Simulation summary

[PBE] ScCu2 in I4/mmm, -1.6% biaxial strain in the (001) plane: lowest ω_opt(Γ) (< 0 if imaginary) = 160.9 cm-1
[AM05] D022 NbAl3 in I4/mmm: lowest ω_opt(Γ) (< 0 if imaginary) = 176.2 cm-1
[PBE] Cs2PdCl4 in P4/mmm: lowest ω_opt(Γ) (< 0 if imaginary) = 47.51 cm-1
[MACE-MPA-0 (machine-learned potential)] Co2NiSi6 in I4/mmm, -2% uniaxial strain along [100]: lowest ω_opt(Γ) (< 0 if imaginary) = 137.9 cm-1
[SevenNet-0 (machine-learned potential)] NbFe6Sn6 in P6/mmm: lowest ω_opt(Γ) (< 0 if imaginary) = -49.27 cm-1
[PET-OMat-S (machine-learned potential)] La3YAl4O12 in Im-3m: lowest ω_opt(Γ) (< 0 if imaginary) = -135.2 cm-1
[PET-OMat-S (machine-learned potential)] Ni3Pd3Sn2 in Pm: lowest ω_opt(Γ) (< 0 if imaginary) = 77.98 cm-1
[PET-OMat-S+D3(BJ) (machine-learned potential)] ZrSi5N8 in I-4: lowest ω_opt(Γ) (< 0 if imaginary) = 55.88 cm-1
[PET-OMat-S (machine-learned potential)] WTa7 in P2/m: lowest ω_opt(Γ) (< 0 if imaginary) = 61.99 cm-1
[PBE] ordered Sc0.5In0.5N in R-3m: lowest ω_opt(Γ) (< 0 if imaginary) = 123.8 cm-1, one-third of the trace of the high-frequency dielectric tensor = 9.253, mean long-wavelength refractive index = 3.042, birefringence Δn (ne − no) = -0.065
[PBEsol] KAsO2 in Pbcm, -1% biaxial strain in the (100) plane: lowest ω_opt(Γ) (< 0 if imaginary) = 38.27 cm-1, one-third of the trace of the high-frequency dielectric tensor = 3.288, mean long-wavelength refractive index = 1.813
[PBEsol] LaAlO3 in Imma (remark: doubtful): lowest ω_opt(Γ) (< 0 if imaginary) = 46.01 cm-1
[PET-OMat-S+D3(BJ) (machine-learned potential)] WMoS2Te2 in P3m1, +1.5% biaxial strain in the (0001) plane: lowest ω_opt(Γ) (< 0 if imaginary) = 29.85 cm-1
[r2SCAN] In2GaAlP4 in Cm: lowest ω_opt(Γ) (< 0 if imaginary) = 60.60 cm-1, one-third of the trace of the high-frequency dielectric tensor = 8.966, mean long-wavelength refractive index = 2.994
[PBEsol] cubic SrHfO3 in Pm-3m (remark: doubtful): lowest ω_opt(Γ) (< 0 if imaginary) = -32.94 cm-1
[MACE-MPA-0 (machine-learned potential)] BeHgZn2S4 in P3m1: lowest ω_opt(Γ) (< 0 if imaginary) = 36.94 cm-1
[PBE+D3(BJ)] CuSe in P4/nmm, +1.6% uniaxial strain along [110], other dimensions held: lowest ω_opt(Γ) (< 0 if imaginary) = 104.6 cm-1
[GFN1-xTB (tight binding)] In6P5As in P3m1: lowest ω_opt(Γ) (< 0 if imaginary) = 25.56 cm-1
[PBEsol] cubic SrTiO3 (remark: doubtful): lowest ω_opt(Γ) (< 0 if imaginary) = -79.05 cm-1
[PET-OMat-S (machine-learned potential)] PtGeSTe in R3m: lowest ω_opt(Γ) (< 0 if imaginary) = 76.29 cm-1
[PBE] PbSe in P6_3/mmc: lowest ω_opt(Γ) (< 0 if imaginary) = 10.58 cm-1
[PBEsol] TiSnS4 in I-4: lowest ω_opt(Γ) (< 0 if imaginary) = 72.89 cm-1
[LDA] rutile-type PdF2 in P4_2/mnm: lowest ω_opt(Γ) (< 0 if imaginary) = 48.59 cm-1
[LDA] ordered ZnSe0.5Te0.5 in P-4m2: lowest ω_opt(Γ) (< 0 if imaginary) = 55.40 cm-1